MgPb2S3 [Immm], (001) surface, 12.2 Å film
functional: r2SCAN
surface energy: 0.35 J m⁻²

TiNbNi [Ima2]
functional: PBEsol
density of electronic states g(E) within roughly 0.4 eV on either side of the Fermi level: 1.106 states/eV per atom

TiS2 [#141], point defect Al_Ti, 1 in 8
functional: LDA
substitution energy: 2.20 eV

HfAs [Cmcm], (001) surface, 17.5 Å film
functional: r2SCAN
⟨dNN⟩: 2.684 angstrom
slab thickness between the outermost nuclei: 15.58 angstrom
minimum nearest-neighbour distance: 2.582 angstrom

CaLaZn [#107], point defect Ca_Zn^{0}, 27-atom cell
functional: optB88-vdW
density of electronic states g(E) within roughly 0.4 eV on either side of the Fermi level: 1.075 states/eV per atom

Co3Ga2Al [#123], (110) surface, 6.0 Å film
functional: PBEsol
surface energy: 2.00 J m⁻²

Sc4IrNi2 [#166], (0001) surface, 7.2 Å film
functional: mBEEF
workfunction: 2.73 eV

Sc3Zn9Al2 [#12], point defect Lu_Sc (12-fold site), 1 in 6
functional: r2SCAN
density of electronic states g(E) within roughly 0.4 eV on either side of the Fermi level: 0.402 states/eV per atom

YGe2NbO6 [#38]
functional: SOGGA
me*: 0.68 m0

Cs3La3Te5S [Cm]
functional: PET-OMAD-S (machine-learned potential)
Voigt–Reuss–Hill shear modulus: 11.27 GPa
Hill-averaged Young's modulus: 29.12 GPa
highest zone-center phonon frequency of the computed cell: 195.6 cm⁻¹
enthalpy of mixing ΔH_mix from the R-3m end members CsLaS2 and CsLaTe2: -11.25 meV/atom
Poisson's ratio (Voigt–Reuss–Hill average): 0.292
longitudinal wave velocity of the polycrystalline aggregate: 2.740 km/s

V2PdCu [#123], point defect Vac_V^{0}, 32-atom cell, from the pure elements
functional: PBEsol
energy of formation: 1.74 eV

ScNiCu [#107]
functional: PBEsol
density of electronic states g(E) within roughly 0.2 eV on either side of the Fermi level: 0.737 states/eV per atom
average Fermi velocity: 3.286 10⁵ m/s
Voigt–Reuss–Hill shear modulus: 33.04 GPa
Hill-averaged Young's modulus: 91.18 GPa
elastic stiffness coefficient c11: 141.5 GPa
elastic stiffness coefficient c12: 131.5 GPa

FePd4Ni7 [#10]
functional: HSE06
density of electronic states g(E) within roughly 0.4 eV on either side of the Fermi level: 0.328 states/eV per atom
spin polarisation of the electronic states near the Fermi level: -32.71 %
highest spin magnetic moment among all atomic sites: 3.630 μ_B

tetragonal YSi2, point defect Ta_Y, 5.56% Ta
functional: SCAN+rVV10
density of electronic states g(E) within roughly 0.4 eV on either side of the Fermi level: 0.425 states/eV per atom

FeIn2O4 [#141], point defect Cu_Fe, 1 in 4
functional: r2SCAN
density of electronic states g(E) within roughly 0.4 eV on either side of the Fermi level: 0.340 states/eV per atom
spin polarisation of the electronic states near the Fermi level: -69.45 %
total spin magnetic moment of the cell: 13.14 μ_B
highest spin magnetic moment among all atomic sites: 3.842 μ_B

Ca4Zn3Sn [R-3m], (10-10) surface, 7.5 Å film
functional: HSE06
density of electronic states g(E) within roughly 0.2 eV on either side of the Fermi level: 0.567 states/eV per atom

CaPt3B [#6], point defect B_i^{0}, 30-atom cell
functional: HSE06
density of electronic states g(E) within roughly 0.4 eV on either side of the Fermi level: 0.204 states/eV per atom

Al3PAs2 [Imm2], (010) surface, 17.9 Å film
functional: PBEsol
conduction band minimum below the vacuum level: 4.57 eV

Pt3NiCuAl3 [R3], neutral Pt-on-Al antisite, 32-atom cell, from the pure elements
functional: PBEsol
energy of formation: 1.68 eV

WAl5 [#182], point defect Fe_W, 1 in 6
functional: r2SCAN
density of electronic states g(E) within roughly 0.4 eV on either side of the Fermi level: 0.229 states/eV per atom

NbCr2Se6 [#12], 2D sheet, 2 layers
functional: r2SCAN+rVV10
⟨dNN⟩: 2.507 angstrom
vertical height h between the lowest and highest atoms: 9.225 angstrom
mean interlayer d-spacing: 6.015 angstrom

TiNi2Ga [#123], point defect V_Ti^{0}, 32-atom cell, from the pure elements
functional: HSE06
remark: doubtful: it includes the strain energy of another functional's geometry
energy of formation: 2.67 eV

Ti2WAl [#123], (110) surface, 11.4 Å film
functional: HSE06
workfunction: 4.64 eV

WMo2SnS8 [#187], point defect Br_S (site 1 of 4), 1 in 24
functional: r2SCAN+D3(BJ)
lattice constant a: 3.285 angstrom
lattice constant c: 24.61 angstrom
average bond length at the dopant site (3 nearest neighbors): 2.657 angstrom
change in cell volume per atom: 0.980 %